DFT results

Formula; Symmetry; System; Theory; Remark; Result; experiment
orthorhombic CaSn2S5; Pmmn; two-dimensional (2D) nanosheet, 3-layer; N12; -; E_vac − E_VBM 6.17 eV; -
triclinic BiIn2Sb3Te9; P1; neutral F in an interstitial position, supercell size: 30 atoms; r2SCAN+D3(BJ); -; near-Fermi-level density of states (DOS, window half-width ≈ 0.4 eV) 0.243 states/eV per atom; -
monoclinic Y2OBr2; C2/m; two-dimensional (2D) nanosheet, thickness 1 layer; r2SCAN; -; electron affinity χ 4.17 eV; -
cubic PdSe2; -; -; r2SCAN; -; near-Fermi-level density of states (DOS, window half-width ≈ 0.4 eV) 0.576 states/eV per atom; -
TaNb2W2Mo; -; slab cut parallel to the (100) plane, thickness t ≈ 10 Å (ordered-cell indices), Co substitution at the outermost Mo sites; EV93; doubtful; work function 3.25 eV; -
Cd2Zn3Se5; R3m; -; PBEsol; -; theoretical energy band gap 0.68 eV; -
(110) cubic LaAgInGa surface; F-43m; 7.5 Å thin film; HSE12+SOC; doubtful; work function 3.84 eV; -
orthorhombic BaSiO3; P212121; Cr substitutional on Si, 1/8 substitution; r2SCAN; -; cell spin magnetic moment 2 μB; -
orthorhombic In3Ga3As2Sb4; Pmm2; Ge substitutional on Ga (site 1 of 3), 1/6 substitution; r2SCAN; doubtful; energy of substitution 1.05 eV; -
tetragonal SrHN; I4mm; -; r2SCAN+SOC; -; theoretical energy band gap 2.25 eV; -
Sc4ZrNi2Bi; Fmmm; -; LDA; -; near-Fermi-level density of states (DOS, window half-width ≈ 0.4 eV) 1.131 states/eV per atom; -
rhombohedral Ba2Pd3In; R-3m; neutral Pd monovacancy, 24-atom cell, chemical potentials of the pure elements; SevenNet-0 (machine-learned potential); -; energy of formation 1.11 eV; -
CoC4N2H8O4; C2/m; neutral H interstitial, 38-atom cell, from the pure elements; rVV10; -; energy of formation 0.74 eV; -
(010) monoclinic Ag2CdSiS3Te surface; Cm; 7.9 Å thin film; optB88-vdW; -; theoretical Eg (direct) 1.642 eV; -
(100) monoclinic CoPS surface; P21/c; 10.7 Å thin film; r2SCAN+rVV10; -; theoretical energy band gap 0.60 eV; bulk CoPS (pyrite-type derivative, tetragonal): band gap 0.4 eV (298 K)
stannite Cu2CdGeS4; -; -; SG4; -; theoretical Eg (direct) 0.417 eV; Cu2CdGeS4 (orthorhombic, Pmn21): band gap 2.05 eV